With scalar-relativistic MP2, we obtain for an isolated neutral B–Nb atom pair (lowest electronic state found, head-on collision, vs. center-of-mass energy) (remark: not checked against measurements) a distance of closest approach at 1 eV of 1.395 Å, a distance of closest approach at 3 eV of 1.336 Å, a distance of closest approach at 10 eV of 1.207 Å, a distance of closest approach at 30 eV of 1.022 Å, a distance of closest approach at 100 eV of 0.792 Å and a distance of closest approach at 300 eV of 0.577 Å.
With a collision-limit estimate on CCSD(T)//PBE0-D3(BJ), we obtain for the gas-phase reaction [ZnMe(OEt)]2 → 2 ZnMe(OEt) (remark: not checked against measurements) a log10 of an upper bound on the high-pressure rate constant in s⁻¹ at 200 °C of 0.5, a log10 of an upper bound on the high-pressure rate constant in s⁻¹ at 300 °C of 3.8 and a log10 of an upper bound on the high-pressure rate constant in s⁻¹ at 400 °C of 6.1.
Calculations on Pd$_{i}$ in Si (charge 0, atom: Si with 4 Si at 2.33 to 2.41 Å and 1 Pd at 2.48 Å, 2.5 Å from the defect) with PBEsol ΔSCF on r2SCAN geometries (remark: such values missed their lab check; one k-point can split like atoms by about 0.3 eV; the frozen core may make Si's shifts 10 to 20% too large) yield a Si 2p core-level shift relative to the perfect crystal of 0.06 eV.
With ωB97M-V/SMD//B3LYP-D4 with no outer waters, we obtain for [Pd(NH$_{2}$OH)(H$_{2}$O)$_{3}$]²⁺ in aqueous solution (square planar, singlet, ligand bound by 1 amine N, protonated at O on N; ligand, in any protonation state: hydroxylamine) an IAO charge on Pd of 1.01 e, a NH$_{2}$OH ligand charge (IAO) of 0.40 e, a mean q$_{IAO}$ per H₂O ligand of 0.20 e and a q$_{IAO}$(most positive H) of 0.455 e.